Simulation summary

crystal & symmetry & system & functional & remark & result \\
\hline
free-standing (011) slab of polar orthorhombic (Pca21) HfO$_{2}$ with 8 cation layers & - & c as the polar axis, uptake of 1 HCl per surface in a 37 Å² cell & r2SCAN+rVV10 & not checked against measurements; it may have no barrier to the lower form; only metastable & mean cation q$_{Bader}$ (cation layer 7 from the +P face) 2.65 e; mean cation q$_{Bader}$ (cation layer 8 from the +P face) 2.62 e \\
carbon & Fd$\bar{3}$m, cubic & intrinsic stacking fault (ISF) on (111), spacing between periodic images d = 47 Å & DFT-r2SCAN & not checked against measurements; a shift away from the gap comes only from the repetition & computed BGN 0.012 eV; valence-band offset relative to the perfect crystal (positive when the edge is higher) 0.046 eV; conduction-band-edge shift with respect to the defect-free crystal, ΔE$_{CBM}$ 0.034 eV \\